First-principles data

SevenNet-0 (machine-learned potential) predicts that Cu₃InO₂ in R3̄m, no. 166 (remark: doubtful: it relaxed to a cell whose proportions differ from the given one's by over 8%) has a lowest optical phonon at the zone centre (negative if imaginary) of 81.50 cm⁻¹. PBE+D3(BJ) gives a two-dimensional structure of HfSSe in C2/m, no. 12 (2 monolayers) a mean electron effective mass of 0.46 electron masses. In experiments on SnO2 (P42/mnm), the electron affinity is 4.9 eV. r²SCAN gives the rutile tin(IV) oxide (001) surface (t_film = 8.0 Å) an electron affinity of 5.73 eV. GGA-PBE predicts that ZnGeO₃ (zinc metagermanate) in R32, no. 155 has a density of 6.028 g/cm³, a mean distance to the nearest neighbour of 1.951 Å, a lattice constant a of 5.126 Å, a lattice constant c of 13.51 Å and a mean distance from Ge to its 6 nearest neighbours of 1.949 Å. GGA-PBEsol gives a (112̄0) slab of ZnSiN₂ (zinc silicon nitride) in P3m1, no. 156 (t_film = 7.6 Å) a surface energy of 1.21 J/m². rev-vdW-DF2 gives Fe incorporated on the Mo sublattice (next to 3 S and 3 Te) in ordered MoS₀.₅Se₀.₅Te in P3m1, no. 156 (1/8 substitution) a lattice constant a of 3.387 Å, a lattice constant c of 13.20 Å, a mean distance from the doped site to its 6 nearest neighbours of 2.513 Å and a change in volume per atom of -0.356 %. r²SCAN gives a (001) slab of strontianite (strontium carbonate) (t_film = 12.7 Å) an ionization potential of 4.79 eV. GGA-PBEsol gives Ni₂CoCl₅Br in Cm, no. 8 a largest spin moment on one atom of 2.426 μB. GGA-PBEsol predicts that TaTiSi₄ in F222, no. 22 has a volume of 14.1 Å³ per atom. GGA-PBEsol predicts that the Hf₃Sb₂S₃ (101̄0) surface in P6̄2m, no. 189 (t_film = 6.3 Å) has a mean distance to the nearest neighbour of 2.472 Å, a distance between the film's outermost nuclei of 4.447 Å and a shortest distance between two atoms of 2.262 Å. GGA-PBEsol predicts that the CuAl (010) surface in P2₁/m, no. 11 (t_film = 4.1 Å) (remark: doubtful) has a density of states within about 0.2 eV of the Fermi level of 0.406 states/eV per atom. HSE predicts that ordered AlP₀.₅As₀.₅ in R3m, no. 160 has a calculated widest gap near the Fermi level of 2.058 eV and a calculated gap between filled and empty levels of 2.058 eV. r²SCAN gives the rock-salt yttrium(III) nitride (001) surface (t_film = 12.3 Å) a surface energy of 1.14 J/m². GGA-PBEsol gives NiCrO₄ (nickel(II) chromate) in Cmcm, no. 63 a formation energy of -1.48 eV per atom. GGA-PBEsol gives Se incorporated on the C sublattice in ZrHf₃CN₃ in R3m, no. 160 (1/4 substitution) a lattice constant a of 3.254 Å, a lattice constant c of 31.70 Å, a mean distance from the doped site to its 6 nearest neighbours of 2.493 Å and a change in volume per atom of 3.406 %. r²SCAN predicts that a neutral V-on-W antisite in VWGe2Si2 in Amm2 (36-atom cell) has a mean outward shift of the defect site's first shell of neighbours of -0.029 Å and a largest shift of a host atom of 0.041 Å.